Simulation summary

With r²SCAN, we obtain for Zr4ZnC2Sb in #187 an electrons per atom (filled shells, Sb 5s) of 1.6, a band centre from the Fermi level (filled shells, Sb 5s) of -10.08 eV, an electrons per atom (filled shells, Sb 5p) of 3.5 and a band centre from the Fermi level (filled shells, Sb 5p) of -3.68 eV.

Calculations on Mg2AgAu in #123 with r²SCAN yield an electrons per atom (filled shells, Ag 4d) of 9.9, a band centre from the Fermi level (filled shells, Ag 4d) of -5.35 eV, an electrons per atom (filled shells, Au 5d) of 9.8 and a band centre from the Fermi level (filled shells, Au 5d) of -5.09 eV.

Calculations on Rb3SmY2S6 in #12 with r2SCAN+rVV10 yield an electrons per atom (filled shells, Rb 4p) of 6.0, a band centre from the valence band top (filled shells, Rb 4p) of -10.07 eV, an electrons per atom (filled shells, Sm 5d) of 1.8, an electrons per atom (filled shells, Y 4d) of 1.7, an electrons per atom (filled shells, S 3p) of 4.9 and a band centre from the valence band top (filled shells, S 3p) of -1.36 eV.

With r2SCAN+rVV10, we obtain for K4Re2OCl10 in I4/mmm an electrons per atom (filled shells, Cl 3p) of 5.5 and a band centre from the valence band top (filled shells, Cl 3p) of -3.24 eV.

Calculations on TiRhPdAl in #119 with r²SCAN yield an electrons per atom (filled shells, Al 3p) of 2.4 and a band centre from the Fermi level (filled shells, Al 3p) of -3.71 eV.

Calculations on RbAgGeF6 in P312 with r²SCAN yield an electrons per atom (filled shells, Rb 4p) of 6.0, a band centre from the valence band top (filled shells, Rb 4p) of -8.64 eV, an electrons per atom (filled shells, Ag 4d) of 10, a band centre from the valence band top (filled shells, Ag 4d) of -0.51 eV, an electrons per atom (filled shells, Ge 4s) of 0.5 and a band centre from the valence band top (filled shells, Ge 4s) of -8.53 eV.

With r2SCAN+U, we obtain for Ba2NpMoO6 in I4/m an electrons per atom (filled shells, Mo 4d) of 4.0, a band centre from the valence band top (filled shells, Mo 4d) of -3.03 eV, an electrons per atom (filled shells, O 2p) of 4.9 and a band centre from the valence band top (filled shells, O 2p) of -3.62 eV.

With r²SCAN, we obtain for ScZr2In in P4/mmm an electrons per atom (filled shells, Sc 3d) of 1.8, a band centre from the Fermi level (filled shells, Sc 3d) of -1.24 eV, an electrons per atom (filled shells, Zr 4d) of 3.2, a band centre from the Fermi level (filled shells, Zr 4d) of -1.28 eV, an electrons per atom (filled shells, In 5s) of 1.2 and a band centre from the Fermi level (filled shells, In 5s) of -6.15 eV.

With r2SCAN+U, we obtain for U3O6S2 in #38 an electrons per atom (filled shells, U 6d) of 1.8, a band centre from the valence band top (filled shells, U 6d) of -4.57 eV, an electrons per atom (filled shells, U 5f) of 2.5, a band centre from the valence band top (filled shells, U 5f) of -2.42 eV, an electrons per atom (filled shells, O 2p) of 4.5 and a band centre from the valence band top (filled shells, O 2p) of -3.92 eV.

With r²SCAN, we obtain for In8Bi in #139 an electrons per atom (filled shells, Bi 6p) of 3.0 and a band centre from the Fermi level (filled shells, Bi 6p) of -2.90 eV.

With r²SCAN, we obtain for YMgPdPt in #216 an electrons per atom (filled shells, Y 4d) of 2.2, a band centre from the Fermi level (filled shells, Y 4d) of -3.03 eV, an electrons per atom (filled shells, Pd 4d) of 9.4, a band centre from the Fermi level (filled shells, Pd 4d) of -3.21 eV, an electrons per atom (filled shells, Pt 5d) of 9.2 and a band centre from the Fermi level (filled shells, Pt 5d) of -3.40 eV.

Calculations on Ba4Ga(CN2)N3 in P21/c with r²SCAN yield an electrons per atom (filled shells, C 2p) of 1.9, a band centre from the valence band top (filled shells, C 2p) of -6.29 eV, an electrons per atom (filled shells, N 2p) of 4.3 and a band centre from the valence band top (filled shells, N 2p) of -2.31 eV.

Calculations on K2PuF6 in Immm with r2SCAN+U yield an electrons per atom (filled shells, F 2p) of 5.6 and a band centre from the valence band top (filled shells, F 2p) of -2.49 eV.

With r2SCAN+U, we obtain for TlUCl4 in C2/c an electrons per atom (filled shells, Tl 6s) of 2.0, a band centre from the valence band top (filled shells, Tl 6s) of -4.56 eV, an electrons per atom (filled shells, Tl 6p) of 0.6, an electrons per atom (filled shells, U 6d) of 1.9, an electrons per atom (filled shells, U 5f) of 3.0 and a band centre from the valence band top (filled shells, U 5f) of -0.62 eV.

Calculations on CrRu3 in Pmm2 with r²SCAN yield an electrons per atom (filled shells, Cr 3d) of 4.9, a band centre from the Fermi level (filled shells, Cr 3d) of -2.17 eV, an electrons per atom (filled shells, Ru 4d) of 7.2 and a band centre from the Fermi level (filled shells, Ru 4d) of -3.05 eV.

Calculations on Sc6Bi5Te in C2/m with r2SCAN+rVV10 yield an electrons per atom (filled shells, Sc 3d) of 1.8, a band centre from the Fermi level (filled shells, Sc 3d) of -2.50 eV, an electrons per atom (filled shells, Bi 6s) of 1.7, a band centre from the Fermi level (filled shells, Bi 6s) of -11.37 eV, an electrons per atom (filled shells, Bi 6p) of 4.0 and a band centre from the Fermi level (filled shells, Bi 6p) of -2.84 eV.

Calculations on Cs2SbAs2 in #69 with r2SCAN+rVV10 yield an electrons per atom (filled shells, Cs 5p) of 6.0, a band centre from the valence band top (filled shells, Cs 5p) of -9.56 eV, an electrons per atom (filled shells, Sb 5s) of 1.7, a band centre from the valence band top (filled shells, Sb 5s) of -9.14 eV, an electrons per atom (filled shells, Sb 5p) of 3.6 and a band centre from the valence band top (filled shells, Sb 5p) of -2.52 eV.

Calculations on Tl4OTe in #11 with r2SCAN+rVV10 yield an electrons per atom (filled shells, Te 5s) of 1.7, a band centre from the Fermi level (filled shells, Te 5s) of -10.63 eV, an electrons per atom (filled shells, Te 5p) of 4.3 and a band centre from the Fermi level (filled shells, Te 5p) of -1.90 eV.

Calculations on Na2BrF8 in #12 with r²SCAN yield an electrons per atom (filled shells, Br 4p) of 2.1, a band centre from the valence band top (filled shells, Br 4p) of -7.22 eV, an electrons per atom (filled shells, F 2p) of 5.4 and a band centre from the valence band top (filled shells, F 2p) of -2.34 eV.

Calculations on MgCu4ZnAl2 in #123 with r²SCAN yield an electrons per atom (filled shells, Cu 3d) of 9.8, a band centre from the Fermi level (filled shells, Cu 3d) of -3.90 eV, an electrons per atom (filled shells, Zn 3d) of 10, a band centre from the Fermi level (filled shells, Zn 3d) of -8.01 eV, an electrons per atom (filled shells, Al 3p) of 3.2 and a band centre from the Fermi level (filled shells, Al 3p) of -3.80 eV.

Calculations on Cu2ZnO4 in #141 with r²SCAN yield an electrons per atom (filled shells, Cu 3d) of 9.0, a band centre from the valence band top (filled shells, Cu 3d) of -2.96 eV, an electrons per atom (filled shells, Zn 3d) of 9.9, a band centre from the valence band top (filled shells, Zn 3d) of -4.92 eV, an electrons per atom (filled shells, O 2p) of 5.1 and a band centre from the valence band top (filled shells, O 2p) of -3.31 eV.

Calculations on CsUO3 in #221 with r2SCAN+U yield an electrons per atom (filled shells, Cs 5p) of 5.9, a band centre from the valence band top (filled shells, Cs 5p) of -6.61 eV, an electrons per atom (filled shells, U 6d) of 1.6, a band centre from the valence band top (filled shells, U 6d) of -3.43 eV, an electrons per atom (filled shells, U 5f) of 2.5 and a band centre from the valence band top (filled shells, U 5f) of -1.26 eV.

With r²SCAN, we obtain for Pd2InTe in #14 an electrons per atom (filled shells, Te 5s) of 1.8, a band centre from the Fermi level (filled shells, Te 5s) of -11.85 eV, an electrons per atom (filled shells, Te 5p) of 4.1 and a band centre from the Fermi level (filled shells, Te 5p) of -3.66 eV.

Calculations on K2UBr5 in #62 with r2SCAN+U yield an electrons per atom (filled shells, K 3p) of 6.0, a band centre from the valence band top (filled shells, K 3p) of -13.90 eV, an electrons per atom (filled shells, U 6d) of 1.7, an electrons per atom (filled shells, U 5f) of 3.2, a band centre from the valence band top (filled shells, U 5f) of -0.14 eV and an electrons per atom (filled shells, Br 4p) of 5.5.

With r²SCAN, we obtain for CuPdAsO6 in #163 an electrons per atom (filled shells, Cu 3d) of 9.0, a band centre from the Fermi level (filled shells, Cu 3d) of -3.36 eV, an electrons per atom (filled shells, Pd 4d) of 7.8, a band centre from the Fermi level (filled shells, Pd 4d) of -4.30 eV, an electrons per atom (filled shells, As 4s) of 0.7 and a band centre from the Fermi level (filled shells, As 4s) of -9.69 eV.

Calculations on Sr3Al4O9 in P-1 with r²SCAN yield an electrons per atom (filled shells, Al 3p) of 0.7, a band centre from the valence band top (filled shells, Al 3p) of -2.84 eV, an electrons per atom (filled shells, O 2p) of 5.3 and a band centre from the valence band top (filled shells, O 2p) of -1.74 eV.

With r²SCAN, we obtain for Ag5Au6Ga in #71 an electrons per atom (filled shells, Ag 4d) of 9.9, a band centre from the Fermi level (filled shells, Ag 4d) of -4.67 eV, an electrons per atom (filled shells, Au 5d) of 9.7, a band centre from the Fermi level (filled shells, Au 5d) of -4.51 eV, an electrons per atom (filled shells, Ga 4s) of 1.5 and a band centre from the Fermi level (filled shells, Ga 4s) of -6.68 eV.

Calculations on La3Cu4Sn2Ge2 in #71 with r²SCAN yield an electrons per atom (filled shells, Ge 4p) of 3.0 and a band centre from the Fermi level (filled shells, Ge 4p) of -2.33 eV.

With r²SCAN, we obtain for LiMg(NH3)2(BH4)3 in P63/m an electrons per atom (filled shells, B 2p) of 2.8, a band centre from the valence band top (filled shells, B 2p) of -0.93 eV, an electrons per atom (filled shells, N 2p) of 4.4, a band centre from the valence band top (filled shells, N 2p) of -3.82 eV, an electrons per atom (filled shells, H 1s) of 0.8 and a band centre from the valence band top (filled shells, H 1s) of -2.77 eV.

With r²SCAN, we obtain for Ce3Si2S8Br in #15 an electrons per atom (filled shells, Ce 5d) of 1.6, an electrons per atom (filled shells, Ce 4f) of 1.2, a band centre from the valence band top (filled shells, Ce 4f) of -0.20 eV, an electrons per atom (filled shells, Si 3p) of 2.1, an electrons per atom (filled shells, S 3p) of 4.6 and a band centre from the valence band top (filled shells, S 3p) of -3.11 eV.

With r²SCAN, we obtain for Pd4SnSb3 in #44 an electrons per atom (filled shells, Pd 4d) of 9.3, a band centre from the Fermi level (filled shells, Pd 4d) of -3.62 eV, an electrons per atom (filled shells, Sn 5s) of 1.5, a band centre from the Fermi level (filled shells, Sn 5s) of -7.53 eV, an electrons per atom (filled shells, Sn 5p) of 2.5 and a band centre from the Fermi level (filled shells, Sn 5p) of -3.34 eV.

With r²SCAN, we obtain for BaVN2 in Cmce an electrons per atom (filled shells, Ba 5p) of 5.9, a band centre from the valence band top (filled shells, Ba 5p) of -13.81 eV, an electrons per atom (filled shells, V 3d) of 3.3, a band centre from the valence band top (filled shells, V 3d) of -3.78 eV, an electrons per atom (filled shells, N 2p) of 4.2 and a band centre from the valence band top (filled shells, N 2p) of -4.13 eV.